DFT results

Within PBE, In4NPAs2 [Pm] is found to have a formation energy of -0.05 eV/atom.

Within PBE+D3(BJ), As1 P1 Rb6 [P-6m2, hexagonal] is found to have a formation energy of -0.24 eV/atom.

Ga4Al4As7Sb [Pm] was studied in PBEsol, where its formation energy equals -0.33 eV/atom.

Al2CS [P3m1] was studied in PET-OMAD-S (machine-learned potential), where its formation energy equals -0.45 eV/atom.

Within vdW-DF, Se4 Ta1 Zr1 [P-3m1, trigonal] (remark: doubtful: it includes the strain energy of another functional's geometry) is found to have a formation energy of -0.93 eV/atom.

Within PBE, Al1 In1 O6 Sc1 Y1 [R3, rhombohedral] is found to have a formation energy of -2.79 eV/atom.

Ni4 Pt1 Si5 [P4/mmm, tetragonal] was studied in MACE-MPA-0 (machine-learned potential), where its formation energy equals -0.26 eV/atom.

ScHF [F-43m] was studied in PBE, where its formation energy equals -1.79 eV/atom.

Within PBE, Nb1 Ru2 Ti1 [P4/mmm, tetragonal] (remark: doubtful: it includes the strain energy of another functional's geometry) is found to have a formation energy of -0.44 eV/atom.

Bi1 Br1 Zn2 [R3m, rhombohedral] was studied in PBE+D3(BJ), where its formation energy equals -0.10 eV/atom.

Nb4 P5 Ta1 [C2/m, monoclinic] was studied in PBEsol, where its formation energy equals -0.67 eV/atom.

Nb1 S4 V1 [P2/m, monoclinic] was studied in PBE (remark: doubtful: it includes the strain energy of another functional's geometry), where its formation energy equals -0.78 eV/atom.

La2 O6 Sc1 Ti1 [R-3, rhombohedral] was studied in PBE (remark: doubtful: it includes the strain energy of another functional's geometry), where its formation energy equals -3.29 eV/atom.

C1 Ga1 Ge1 V1 [R3m, rhombohedral] was studied in revPBE (remark: doubtful: it includes the strain energy of another functional's geometry), where its formation energy equals 0.56 eV/atom.

Within PBEsol, Al2 Ga1 N6 Sc3 [Cm, monoclinic] is found to have a formation energy of -1.46 eV/atom.

Cl5 Tl3 Zn1 [I4/mcm, tetragonal] was studied in PET-OMat-S (machine-learned potential), where its formation energy equals -1.24 eV/atom.

Au5 Pd1 Sn2 [Pmm2, orthorhombic] was studied in PBE, where its formation energy equals -0.14 eV/atom.

Ge1 Ni1 Pt6 [P4/mmm, tetragonal] was studied in PBEsol, where its formation energy equals -0.13 eV/atom.

Fe1 Ni5 Pt2 [P4/mmm, tetragonal] was studied in PBEsol, where its formation energy equals -0.11 eV/atom.

Within SevenNet-l3i5 (machine-learned potential), C2 Nb1 Ta1 [P4/mmm, tetragonal] is found to have a formation energy of -0.58 eV/atom.

AlTaO4 [P-4m2] was studied in MACE-MPA-0 (machine-learned potential), where its formation energy equals -2.90 eV/atom.

Within PBEsol, Y2TlP3 [P-6m2] is found to have a formation energy of -0.78 eV/atom.

Within LDA, As1 Ni2 Si1 [Pmn2_1, orthorhombic] is found to have a formation energy of -0.44 eV/atom.

O2 Rh1 S2 Sr2 [Imm2, orthorhombic] was studied in MACE-MPA-0 (machine-learned potential) (remark: doubtful: it relaxed to a cell whose proportions differ from the given one's by over 8%), where its formation energy equals -1.52 eV/atom.

Ba1 O3 Sn1 [Imma, orthorhombic] (started as Pnma) was studied in r²SCAN (remark: doubtful: it includes the strain energy of another functional's geometry), where its formation energy equals -2.50 eV/atom.

Sn3Si [R3m] was studied in r²SCAN, where its formation energy equals 0.12 eV/atom.

Within MACE-MPA-0 (machine-learned potential), In5PAs2Sb2 [Cm] is found to have a formation energy of -0.18 eV/atom.

Within PET-MAD-S 1.6 (machine-learned potential), B1 Ga2 P3 [Imm2, orthorhombic] is found to have a formation energy of -0.38 eV/atom.

Within AM05, Ge1 Mg2 O6 Sn1 [R3, rhombohedral] is found to have a formation energy of -2.04 eV/atom.

Cs1 Li1 Mo1 S4 [F-43m, cubic] was studied in r²SCAN, where its formation energy equals -0.97 eV/atom.

Within optB88-vdW, Se6 Ta1 Te2 W3 [P-6m2, hexagonal] is found to have a formation energy of -0.45 eV/atom.

Within PBE, Co2 Mg1 S2 Sn2 [C2/m, monoclinic] is found to have a formation energy of -0.24 eV/atom.